Within PBEsol, bcc Mo symmetric tilt Σ9 (221)/[11̄0] GB with Sc solute (Γ = 1/0.89 atoms/nm²) (remark: only its sign in r2SCAN was checked against measurements) is found to have a Δ(2γ_int) per solute atom in the Rice-Wang model, solute at its most stable site on either fracture surface (negative = embrittling) of -0.50 eV.